Simulation summary

According to r2SCAN with semicore states, an O atom (bonded to 3 In at 2.04 to 2.10 Å) in amorphous mixed oxide of indium, gallium and zinc in the atomic proportions 5:1:3 (defect-free, melt-quenched sample 5) (remark: such values missed their lab check; a learned potential made the glass) has a nuclear quadrupole coupling constant C_Q of ¹⁷O of 3.98 MHz. According to HSE06 on r2SCAN geometries, an O atom (bonded to 4 Zn; 3.99 Å from the defect) at an O vacancy (charge +2; the missing O was bonded to 2 Ga and 1 Zn; nearest metals Ga at 1.9 Å, Zn at 2.2 Å, Zn at 3.3 Å, Zn at 3.5 Å and Zn at 3.5 Å) in amorphous ternary oxide containing gallium and zinc in a mole ratio of 1 to 5 (remark: such values missed their lab check; a learned potential made the glass; includes a lasting rearrangement of the glass) has a nuclear quadrupole coupling constant C_Q of ¹⁷O of 3.01 MHz. According to r2SCAN meta-GGA, an O atom (bonded to 1 In and 2 Ga; to 2 In and 2 Ga without the defect; 3.28 Å from the defect) at an O vacancy holding one H (charge +1; as H on metal; the missing O was bonded to 1 In, 1 Ga and 2 Zn; nearest metals Zn at 1.9 Å, Zn at 2.0 Å, Ga at 2.1 Å, In at 2.4 Å and In at 3.3 Å) in amorphous mixed oxide of indium, gallium and zinc in the atomic proportions 2:3:1 (remark: such values missed their lab check; a learned potential made the glass) has a nuclear quadrupole coupling constant C_Q of ¹⁷O of -2.92 MHz and an electric-field-gradient (EFG) asymmetry η of 0.59. At the LAK on r2SCAN geometries level, an O atom (bonded to 2 In and 2 Ga at 1.88 to 2.61 Å) in amorphous ternary oxide containing indium and gallium in a mole ratio of 1 to 2 (defect-free, melt-quenched sample 7) (remark: such values missed their lab check; a learned potential made the glass) shows a nuclear quadrupole coupling constant C_Q of ¹⁷O of 3.79 MHz. At the LAK on r2SCAN geometries level, an O atom (bonded to 3 In; 2.78 Å from the defect) at interstitial H (charge -1; as a hydroxyl; nearest metals In at 2.6 Å, In at 2.7 Å, In at 2.7 Å, In at 2.9 Å and In at 2.9 Å) in amorphous-phase In$_2$O$_3$ (remark: such values missed their lab check; a learned potential made the glass; metals trap two of the electrons, and in HSE06 such forms are almost never as stable as charge +1; includes a lasting rearrangement of the glass) shows a nuclear quadrupole coupling constant C_Q of ¹⁷O of 2.18 MHz. At the LAK on r2SCAN geometries level, an O atom (bonded to 4 In; 3.05 Å from the defect) at interstitial H (charge +1; as a hydroxyl; nearest metals In at 2.6 Å, In at 2.6 Å, In at 2.6 Å, Ga at 2.7 Å and In at 2.8 Å) in amorphous mixed oxide of indium, gallium and zinc in the atomic proportions 3:1:1 (remark: such values missed their lab check; a learned potential made the glass; includes a lasting rearrangement of the glass) shows a nuclear quadrupole coupling constant C_Q of ¹⁷O of 1.85 MHz. According to HSE06 on r2SCAN geometries, an O atom (bonded to 3 Ga; 3.08 Å from the defect) at an O vacancy with one H 2.2 Å away (charge -1; as H on metal; the missing O was bonded to 3 Ga; the metals nearest to the vacant site are Ga at 1.5 Å, Ga at 1.6 Å, Ga at 2.2 Å, In at 3.2 Å and Ga at 3.4 Å) in amorphous ternary oxide containing indium and gallium in a mole ratio of 1 to 5 (remark: such values missed their lab check; a learned potential made the glass; metals trap two of the electrons, and in HSE06 such forms are almost never as stable as charge +1) has a nuclear quadrupole coupling constant C_Q of ¹⁷O of 5.04 MHz. According to HSE06 on r2SCAN geometries, an O atom (bonded to 2 Ga and 1 Zn; to 2 Ga without the defect; 3.97 Å from the defect) at interstitial H (charge +1; as a hydroxyl; nearest metals Ga at 2.3 Å, Zn at 2.6 Å, Zn at 2.6 Å, Ga at 3.1 Å and Zn at 3.1 Å) in amorphous Ga-Zn oxide (Ga:Zn = 2:1) (remark: such values missed their lab check; a learned potential made the glass) has a nuclear quadrupole coupling constant C_Q of ¹⁷O of 5.50 MHz. At the r2SCAN meta-GGA level, an O atom (bonded to 3 Ga; 2.51 Å from the defect) at an O vacancy (charge 0; the missing O was bonded to 3 Ga; nearest metals Ga at 1.4 Å, Ga at 1.5 Å, Ga at 2.8 Å, Ga at 3.2 Å and Ga at 3.3 Å) in amorphous Ga2O3 (remark: such values missed their lab check; a learned potential made the glass) shows a nuclear quadrupole coupling constant C_Q of ¹⁷O of 5.62 MHz and an electric-field-gradient (EFG) asymmetry η of 0.48. At the HSE06 on r2SCAN geometries level, an O atom (bonded to 2 In and 2 Zn; 3.26 Å from the defect) at an O vacancy holding two H (charge 0; as two H on metals; the missing O was bonded to 2 In and 1 Zn; nearest metals Zn at 1.8 Å, In at 1.9 Å, In at 2.4 Å, In at 3.1 Å and Zn at 3.6 Å) in amorphous In-Zn oxide (In:Zn = 1:2) (remark: such values missed their lab check; a learned potential made the glass) shows a nuclear quadrupole coupling constant C_Q of ¹⁷O of 1.20 MHz. At the HSE06 on r2SCAN geometries level, an O atom (bonded to 2 In and 2 Zn; 3.27 Å from the defect) at an O vacancy holding one H (charge +1; as H on metal; the missing O was bonded to 1 In and 3 Zn; nearest metals Zn at 2.0 Å, Zn at 2.2 Å, In at 2.6 Å, Zn at 2.7 Å and Zn at 3.2 Å) in amorphous ternary oxide containing indium and zinc in a mole ratio of 1 to 5 (remark: such values missed their lab check; a learned potential made the glass) shows a nuclear quadrupole coupling constant C_Q of ¹⁷O of -2.52 MHz. According to HSE06 on r2SCAN geometries, an O atom (bonded to 1 Ga and 2 Zn; 3.55 Å from the defect) at interstitial H (charge +1; as a hydroxyl; nearest metals Ga at 2.4 Å, Zn at 2.6 Å, Ga at 2.7 Å, Zn at 2.9 Å and Ga at 3.1 Å) in amorphous ternary oxide containing gallium and zinc in a mole ratio of 1 to 1 (remark: such values missed their lab check; a learned potential made the glass) has a nuclear quadrupole coupling constant C_Q of ¹⁷O of 2.65 MHz. According to LAK on r2SCAN geometries, an O atom (bonded to 4 In; to 3 In without the defect; 2.54 Å from the defect) at interstitial H (charge -1; as H on metal; nearest metals In at 1.8 Å, In at 2.0 Å, Ga at 2.9 Å, In at 3.1 Å and In at 3.3 Å) in amorphous ternary oxide containing indium and gallium in a mole ratio of 3 to 1 (remark: such values missed their lab check; a learned potential made the glass; usually not the lowest form at this charge; the sign means little, as η is near 1) has a nuclear quadrupole coupling constant C_Q of ¹⁷O of -1.08 MHz. According to r2SCAN meta-GGA, an O atom (bonded to 3 In and 1 Zn; 3.74 Å from the defect) at interstitial H (charge -1; as a hydroxyl; nearest metals Ga at 2.3 Å, Ga at 2.4 Å, In at 2.8 Å, In at 2.8 Å and Zn at 2.9 Å) in amorphous In-Ga-Zn oxide (In:Ga:Zn = 1:1:2) (remark: such values missed their lab check; a learned potential made the glass; it may ionize in a larger cell; metals trap two of the electrons, and in HSE06 such forms are almost never as stable as charge +1; includes a lasting rearrangement of the glass; the sign means little, as η is near 1) has a nuclear quadrupole coupling constant C_Q of ¹⁷O of -2.46 MHz and an electric-field-gradient (EFG) asymmetry η of 0.94. At the HSE06 on r2SCAN geometries level, an O atom (bonded to 2 In and 2 Ga; 3.76 Å from the defect) at interstitial H (charge -1; as a hydroxyl; nearest metals Ga at 2.4 Å, In at 2.7 Å, In at 2.8 Å, Ga at 3.0 Å and Ga at 3.1 Å) in amorphous ternary oxide containing indium and gallium in a mole ratio of 1 to 1 (remark: such values missed their lab check; a learned potential made the glass; it may ionize in a larger cell; metals trap two of the electrons, and in HSE06 such forms are almost never as stable as charge +1) shows a nuclear quadrupole coupling constant C_Q of ¹⁷O of 2.67 MHz. At the r2SCAN meta-GGA level, an O atom (bonded to 4 Ga; 3.84 Å from the defect) at interstitial H (charge -1; as a hydroxyl; nearest metals Zn at 2.3 Å, Ga at 2.3 Å, Ga at 2.4 Å, Ga at 2.7 Å and Ga at 3.0 Å) in amorphous ternary oxide containing gallium and zinc in a mole ratio of 5 to 1 (remark: such values missed their lab check; a learned potential made the glass; metals trap two of the electrons; includes a lasting rearrangement of the glass) shows a nuclear quadrupole coupling constant C_Q of ¹⁷O of 2.06 MHz and an electric-field-gradient (EFG) asymmetry η of 0.67. At the r2SCAN meta-GGA level, an O atom (bonded to 2 Ga and 1 Zn; 3.24 Å from the defect) at interstitial H (charge -1; as H on metal; nearest metals Zn at 1.7 Å, Zn at 1.7 Å, Ga at 2.6 Å, Ga at 3.0 Å and Zn at 3.6 Å) in amorphous mixed oxide of indium, gallium and zinc in the atomic proportions 1:3:2 (remark: such values missed their lab check; a learned potential made the glass; usually not the lowest form at this charge) shows a nuclear quadrupole coupling constant C_Q of ¹⁷O of 6.17 MHz and an electric-field-gradient (EFG) asymmetry η of 0.39. According to r2SCAN meta-GGA, an O atom (bonded to 1 Ga and 3 Zn; 3.94 Å from the defect) at interstitial H (charge -1; as a hydroxyl; nearest metals Ga at 2.3 Å, Ga at 2.5 Å, Ga at 2.5 Å, Zn at 3.0 Å and Zn at 3.5 Å) in amorphous ternary oxide containing gallium and zinc in a mole ratio of 1 to 2 (remark: such values missed their lab check; a learned potential made the glass; metals trap two of the electrons, and in HSE06 such forms are almost never as stable as charge +1) has a nuclear quadrupole coupling constant C_Q of ¹⁷O of -2.73 MHz and an electric-field-gradient (EFG) asymmetry η of 0.04. At the HSE06 on r2SCAN geometries level, an O atom (bonded to 1 In and 2 Ga; 3.25 Å from the defect) at an O vacancy with one H 2.3 Å away (charge -1; as H on metal; the missing O was bonded to 2 In and 2 Zn; the metals nearest to the vacant site are Zn at 1.6 Å, In at 1.8 Å, Zn at 1.9 Å, In at 2.3 Å and Ga at 3.4 Å) in amorphous InGaZnO4 (cooled at 270 K/ps) (remark: such values missed their lab check; a learned potential made the glass; it may ionize in a larger cell; metals trap two of the electrons, and in HSE06 such forms are almost never as stable as charge +1) shows a nuclear quadrupole coupling constant C_Q of ¹⁷O of 4.69 MHz. According to LAK on r2SCAN geometries, an O atom (bonded to 3 In; 2.97 Å from the defect) at an O vacancy (charge 0; the missing O was bonded to 3 In and 1 Zn; nearest metals Zn at 1.8 Å, In at 1.8 Å, In at 2.5 Å, In at 2.7 Å and Zn at 3.8 Å) in amorphous ternary oxide containing indium and zinc in a mole ratio of 2 to 1 (remark: such values missed their lab check; a learned potential made the glass) has a nuclear quadrupole coupling constant C_Q of ¹⁷O of 3.57 MHz. According to LAK on r2SCAN geometries, an O atom (bonded to 1 In and 3 Zn at 1.97 to 2.14 Å) in amorphous mixed oxide of indium, gallium and zinc in the atomic proportions 2:1:2 (defect-free, melt-quenched sample 6) (remark: such values missed their lab check; a learned potential made the glass; the sign means little, as η is near 1) has a nuclear quadrupole coupling constant C_Q of ¹⁷O of -1.57 MHz. According to r2SCAN meta-GGA, an O atom (bonded to 2 In and 1 Zn; 2.13 Å from the defect) at interstitial H (charge -1; as a hydroxyl; nearest metals In at 2.7 Å, In at 2.7 Å, In at 2.9 Å, In at 3.3 Å and In at 3.3 Å) in amorphous ternary oxide containing indium and zinc in a mole ratio of 5 to 1 (remark: such values missed their lab check; a learned potential made the glass; metals trap two of the electrons, and in HSE06 such forms are almost never as stable as charge +1; includes a lasting rearrangement of the glass) has a nuclear quadrupole coupling constant C_Q of ¹⁷O of -3.87 MHz and an electric-field-gradient (EFG) asymmetry η of 0.59. According to r2SCAN with semicore states, an O atom (bonded to 3 In at 2.00 to 2.09 Å) in amorphous mixed oxide of indium, gallium and zinc in the atomic proportions 4:1:1 (defect-free, melt-quenched sample 6) (remark: such values missed their lab check; a learned potential made the glass) has a nuclear quadrupole coupling constant C_Q of ¹⁷O of 4.13 MHz. At the r2SCAN meta-GGA level, an O atom (bonded to 4 In; 2.63 Å from the defect) at an O vacancy holding one H (charge -1; as H on metal; the missing O was bonded to 4 In; nearest metals In at 2.1 Å, In at 2.2 Å, In at 2.3 Å, In at 2.4 Å and Ga at 2.7 Å) in amorphous ternary oxide containing indium and gallium in a mole ratio of 2 to 1 (remark: such values missed their lab check; a learned potential made the glass; it may ionize in a larger cell; metals trap two of the electrons, and in HSE06 such forms are almost never as stable as charge +1) shows a nuclear quadrupole coupling constant C_Q of ¹⁷O of 2.69 MHz and an electric-field-gradient (EFG) asymmetry η of 0.28.